DFT results

diamond cubic Si (space group No. 227), N–Ge complex (N_i–Ge_Si), defect charge of -1
functional: r2SCAN
remark: such values missed their lab check; one k-point can split like atoms by about 0.3 eV; the frozen core may make Si's shifts 10 to 20% too large
initial-state shift in Si 2p core-electron binding energy (ΔCEBE) from its perfect-crystal value, for a single atom 5.0 Å from the defect center: -0.25 eV
initial-state shift in Si 2p core-electron binding energy (ΔCEBE) from its perfect-crystal value, for a single atom 5.1 Å from the defect center: -0.23 eV
initial-state shift in Si 2p core-electron binding energy (ΔCEBE) from its perfect-crystal value, for a single atom 6.3 Å from the defect center: -0.44 eV